{"compound": "LaNiBi2", "space_group": "P4/nmm", "method": "r²SCAN", "ΔHf [eV atom⁻¹]": -0.62}